Simulation summary

crystal & system & method & remark & infrared intensity (per cell, field normal to the surface) [km/mol] \\
\hline
hydroxylated α-cristobalite SiO$_2$(101) (single silanols, 4.9 OH/nm²) & band of the bend of OH bonded to Si (mixed with the Si-O stretch of OH bonded to Si; motion of the slab's own bonds; one mode per cell) at the reacting site before the step O-SiMe3* + ZrCp(NMe2)3 → O-Zr(C5H5)(NMe2)2* + SiMe3(NMe2) (earlier: SiMe3(NMe2) binds at O-H and loses NMe2 as HNMe2), in-plane cell area of 1.6 nm² & r²SCAN+rVV10 & not checked against measurements & 1.2 \\